At the RPBE level, cobalt on the iron site (CoFe) (6-fold site) in BaFe<sub>2</sub>HfO<sub>6</sub> (space group R3, no. 146) (1 in 6) shows a net spin moment of the cell of 1 μB and a largest spin moment on one atom of 3.853 μB. According to BLYP+D3(BJ), gallium on the germanium site (GaGe) (6-fold site) in magnesium metagermanate (space group Cm, no. 8) (16.7% Ga) (remark: doubtful: the moment doesn't fit the electron count, so bands are partly filled on this k-mesh) has a net spin moment of the cell of 0.658 μB and a largest spin moment on one atom of 0.320 μB. According to DFT-PBE, Br substituting for S in rhombohedral Cr2S3 (space group R-3) (1 in 18) has a net spin moment of the cell of 1 μB and a largest spin moment on one atom of 3.333 μB. At the DFT-PBEsol level, a neutral sulfur-on-phosphorus antisite (SP) in Au<sub>3</sub>PS<sub>3</sub> (space group R3c, no. 161) (28-atom cell) (remark: doubtful) shows a net spin moment of the cell of 0.333 μB and a largest spin moment on one atom of 0.083 μB. At the DFT-PBEsol level, a neutral potassium-site vacancy (VK) (site 2 of 2) in K<sub>4</sub>NaCl<sub>5</sub> (space group Immm, no. 71) (30-atom cell) shows a net spin moment of the cell of 0.953 μB and a largest spin moment on one atom of 0.075 μB. According to DFT-PBEsol, a neutral arsenic-site vacancy (VAs) in Ga<sub>2</sub>Al<sub>2</sub>P<sub>3</sub>As (space group Amm2, no. 38) (32-atom cell) (remark: doubtful) has a net spin moment of the cell of 0.222 μB and a largest spin moment on one atom of 0.030 μB. According to PBE+D3(BJ), phosphorus on the sulfur site (PS) (site 1 of 3) in Mo<sub>2</sub>S<sub>3</sub>Se (space group P3m1, no. 156) (16.7% P) (remark: doubtful) has a net spin moment of the cell of 0.160 μB and a largest spin moment on one atom of 0.101 μB. According to DFT (r2SCAN), neutral interstitial gallium (Gaᵢ) in monoclinic InGaAl₄N₆ (space group Cm) (calculated in a cell of 24 atoms) has a net spin moment of the cell of 1 μB and a largest spin moment on one atom of 0.152 μB. According to DFT-PBE, chlorine on the sulfur site (ClS) (site 2 of 4) in Mg<sub>6</sub>S<sub>4</sub>SeTe (space group P3m1, no. 156) (1 in 16) (remark: doubtful) has a net spin moment of the cell of 0.395 μB and a largest spin moment on one atom of 0.009 μB. According to DFT-PBE, bismuth on the hafnium site (BiHf) in cubic strontium hafnium oxide (1 in 8) (remark: doubtful) has a net spin moment of the cell of 0.407 μB and a largest spin moment on one atom of 0.060 μB. According to DFT (LDA), a neutral arsenic-on-aluminum antisite (AsAl) (site 2 of 4) in Al<sub>4</sub>BAs<sub>5</sub> (space group R3m, no. 160) (40-atom cell) (remark: doubtful) has a net spin moment of the cell of 0.316 μB and a largest spin moment on one atom of 0.036 μB. At the DFT (LDA) level, aluminum on the germanium site (AlGe) in Sc<sub>2</sub>Ge<sub>2</sub>Te<sub>5</sub> (space group P-3m1, no. 164) (1 in 8) (remark: doubtful) shows a net spin moment of the cell of 0.000 μB and a largest spin moment on one atom of 0.000 μB. According to DFT (LDA), a neutral aluminum-site vacancy (VAl) (site 4 of 7) in Al<sub>7</sub>P<sub>2</sub>As<sub>5</sub> (space group R3m, no. 160) (56-atom cell) (remark: doubtful: the moment doesn't fit the electron count, so bands are partly filled on this k-mesh) has a net spin moment of the cell of 1.218 μB and a largest spin moment on one atom of 0.445 μB. According to DFT (LDA), Cl substituting for O in tetragonal BaO2 (space group I4/mmm) (25% Cl) has a net spin moment of the cell of 1 μB and a largest spin moment on one atom of 0.417 μB. At the DFT-PBEsol level, vanadium on the tungsten site (next to 6 Se) in WSSe (space group P-6m2, no. 187) (1 in 12) (remark: doubtful) shows a net spin moment of the cell of 0.362 μB and a largest spin moment on one atom of 0.191 μB. According to rVV10, a neutral nickel-site vacancy (VNi) in nickel thiophosphate (space group C2/m, no. 12) (30-atom cell) has a net spin moment of the cell of 0.000 μB and a largest spin moment on one atom of 1.151 μB. At the DFT-PBEsol level, bismuth on the germanium site (BiGe) in β-germanium(IV) nitride (space group P6<sub>3</sub>/m, no. 176) (1 in 12) (remark: doubtful) shows a net spin moment of the cell of 0.500 μB and a largest spin moment on one atom of 0.070 μB. According to DFT-PBEsol, a neutral aluminum-site vacancy (VAl) (next to 4 As) in Al<sub>3</sub>PAs<sub>2</sub> (space group I-4m2, no. 119) (30-atom cell) has a net spin moment of the cell of 1.048 μB and a largest spin moment on one atom of 0.069 μB. According to DFT-PBEsol, antimony on the silicon site (SbSi) (site 1 of 2) in GeSi<sub>3</sub>O<sub>8</sub> (space group C2, no. 5) (1 in 12) has a net spin moment of the cell of 1 μB and a largest spin moment on one atom of 0.194 μB. At the DFT-PBEsol level, a neutral arsenic-site vacancy (VAs) in cristobalite-type boron arsenate (30-atom cell) shows a net spin moment of the cell of 0.999 μB and a largest spin moment on one atom of 0.191 μB. At the PBEsol+U level, chlorine on the oxygen site (ClO) (next to 1 Ti) in tetragonal lead titanium oxide (space group P4mm, no. 99) (5.56% Cl) shows a net spin moment of the cell of 1 μB and a largest spin moment on one atom of 0.634 μB. According to PBE+D3, the neutral nitrogen self-interstitial (N<sub>i</sub>) in gallium(III) nitride (36-atom cell) has a net spin moment of the cell of 1 μB and a largest spin moment on one atom of 0.557 μB. At the DFT-PBE level, a neutral germanium-site vacancy (VGe) in GeSi<sub>2</sub>O<sub>6</sub> (space group C2, no. 5) (36-atom cell) shows a net spin moment of the cell of 3.999 μB and a largest spin moment on one atom of 0.738 μB. According to revPBE, a neutral Zn vacancy in Mg2ZnO3 (space group P-3m1) (24-atom cell) has a net spin moment of the cell of 1.997 μB and a largest spin moment on one atom of 0.221 μB. At the WC level, copper on the zinc site (CuZn) in rock-salt zinc(II) oxide (space group Fm-3m, no. 225) (1 in 16) shows a net spin moment of the cell of 1 μB and a largest spin moment on one atom of 0.545 μB. According to DFT (LDA), rhodium on the iron site (RhFe) in löllingite (iron diarsenide) (1 in 8) (remark: doubtful: the moment doesn't fit the electron count, so bands are partly filled on this k-mesh) has a net spin moment of the cell of 0.834 μB and a largest spin moment on one atom of 0.234 μB. At the PBE+D3(BJ) level, a neutral fluorine-site vacancy (VF) in matlockite-type BaFCl (space group P4/nmm, no. 129) (24-atom cell) shows a net spin moment of the cell of 1 μB and a largest spin moment on one atom of 0.032 μB. At the r²SCAN+D3(BJ) level, a neutral silicon-site vacancy (VSi) in Th<sub>2</sub>SiGeO<sub>8</sub> (space group I-4m2, no. 119) (48-atom cell) shows a net spin moment of the cell of 4 μB and a largest spin moment on one atom of 0.894 μB. According to DFT-PBE, indium on the manganese site (In<sub>Mn</sub>) in beta-manganese(II) pyrovanadate (1 in 6) has a net spin moment of the cell of 26 μB and a largest spin moment on one atom of 4.234 μB. According to r²SCAN+D3(BJ), phosphorus on the sulfur site (PS) (site 1 of 4) in WMoS<sub>2</sub>Se<sub>2</sub> (space group P3m1, no. 156) (1 in 12) (remark: doubtful) has a net spin moment of the cell of 0.390 μB and a largest spin moment on one atom of 0.082 μB. At the PBE0 level, Al substituting for Zn in ZnSb2O4 (space group P42/mbc) (1 in 4) (remark: doubtful) shows a net spin moment of the cell of 0.000 μB and a largest spin moment on one atom of 0.000 μB. According to RPBE+U, a neutral molybdenum-on-zirconium antisite (MoZr) in Li<sub>2</sub>ZrMoO<sub>6</sub> (space group R3, no. 146) (40-atom cell) has a net spin moment of the cell of 2 μB and a largest spin moment on one atom of 0.957 μB.